Calculations on the (10-11) WAl<sub>5</sub> surface [P6<sub>3</sub>22] (outer planes as cut: Al/W/Al/W at depths of 0.0/0.3/0.6/0.9 Å) with RPBE//rev-vdW-DF2 (remark: not checked against measurements) yield an E<sub>surf</sub> (at mid-range chemical potentials) of 2.24 J/m².
With DFT (PBEsol), we obtain for the crystal surface cut parallel to the (5 5 -1) plane of NiAl [Pm-3m] (unreconstructed, vicinal to (110), second lowest-energy edge termination in PBEsol at midway chemical potentials, whose least coordinated atom is Ni with 7 neighbours, with 0.5 fewer Al atoms per period than the crystal and its terraces would have) (remark: not checked against measurements) a work function Φ of 4.75 eV.